Task: estimate the r²SCAN on HSE06 geometries result for a substitutional Cr dopant in elemental silicon (charge -1, spin 3/2, about C3v symmetry, nucleus: Si with 4 Si at 2.36 Å, 5.95 Å from the atom with the most spin, mean of 6 alike) (remark: the isotropic part lacks core polarization).
Answer: ²⁹Si a_iso 3.25 MHz and ²⁹Si dipolar hyperfine coupling T (A∥ = a_iso + 2T) 0.45 MHz